Calculated properties

| Formula | Space group | Case | Theory | Result |
|---|---|---|---|---|
| Y2IrNi3 | R-3m | - | rVV10 | near-Fermi-level density of states (DOS, window half-width ≈ 0.2 eV) 0.963 states/eV per atom |
| PdNiGa2 | P4/mmm | - | vdW-DF-cx | near-Fermi-level density of states (DOS, window half-width ≈ 0.2 eV) 0.444 states/eV per atom; average electron speed at the Fermi level 6.531 10⁵ m/s |
| Pt2NiIn | P4/mmm | - | r²SCAN+SOC | near-Fermi-level density of states (DOS, window half-width ≈ 0.2 eV) 0.582 states/eV per atom; largest atomic spin magnetic moment 0.663 Bohr magnetons; highest atom-resolved orbital moment mL in absolute value 0.026 Bohr magnetons |
| BaPdNiSi | R3m | cell parameters taken from BaPdNiGa | HSE06 | near-Fermi-level density of states (DOS, window half-width ≈ 0.2 eV) 0.552 states/eV per atom; average electron speed at the Fermi level 5.816 10⁵ m/s |
| InAl3P3Bi | P3m1 | at 4.5 GPa | r2SCAN | near-Fermi-level density of states (DOS, window half-width ≈ 0.2 eV) 0.069 states/eV per atom |
| CaScSb | P4/nmm | - | r2SCAN | near-Fermi-level density of states (DOS, window half-width ≈ 0.2 eV) 0.838 states/eV per atom; directionally averaged bare plasma frequency 1.790 eV; ab-plane unscreened plasma frequency 1.776 eV; free-carrier plasma energy in the c direction 1.820 eV; ⟨ρλ⟩ (orientational average) 33.66 10⁻¹⁶ Ω m²; in-plane ρ0 × λ (⊥ c) 31.61 10⁻¹⁶ Ω m² |
| TaRhNi2 | I-4m2 | - | HSE06 | near-Fermi-level density of states (DOS, window half-width ≈ 0.2 eV) 0.408 states/eV per atom; average electron speed at the Fermi level 5.270 10⁵ m/s |
| InB3AsSb3 | P3m1 | - | r²SCAN+SOC | near-Fermi-level density of states (DOS, window half-width ≈ 0.2 eV) 0.250 states/eV per atom |
| Ta2WMo | P4/mmm | - | rMS-RPBEl | near-Fermi-level density of states (DOS, window half-width ≈ 0.2 eV) 0.686 states/eV per atom; average electron speed at the Fermi level 6.645 10⁵ m/s |
| HfTi4Mn | C2/m | -1.2% biaxial strain parallel to (001) | HSE06 | near-Fermi-level density of states (DOS, window half-width ≈ 0.2 eV) 0.446 states/eV per atom; strain energy 4.575 meV/atom; mean biaxial stress (tension positive) -3.730 GPa |
| VPd2Au | P4/mmm | uniaxial [100] strain of -0.75% | AM05 | near-Fermi-level density of states (DOS, window half-width ≈ 0.2 eV) 0.864 states/eV per atom; average electron speed at the Fermi level 4.207 10⁵ m/s |
| HfTa3C4 | Cmmm | - | r²SCAN-L | near-Fermi-level density of states (DOS, window half-width ≈ 0.2 eV) 0.302 states/eV per atom |
| Ti2RhN | R-3m | - | rev-vdW-DF2 | near-Fermi-level density of states (DOS, window half-width ≈ 0.2 eV) 0.816 states/eV per atom; average electron speed at the Fermi level 2.959 10⁵ m/s |
| SrAu | R-3m | - | r²SCAN+SOC | near-Fermi-level density of states (DOS, window half-width ≈ 0.2 eV) 0.515 states/eV per atom; average electron speed at the Fermi level 5.843 10⁵ m/s |
| Ga4NP2Sb | P3m1 | +2% uniaxial strain along [1-100], other dimensions held | r2SCAN | near-Fermi-level density of states (DOS, window half-width ≈ 0.2 eV) 0.088 states/eV per atom; strain energy 2.588 meV/atom; uniaxial normal stress (compression negative) 2.035 GPa |
| Li2RhSb | F-43m | - | HSE06 | near-Fermi-level density of states (DOS, window half-width ≈ 0.2 eV) 0.362 states/eV per atom; average electron speed at the Fermi level 8.697 10⁵ m/s |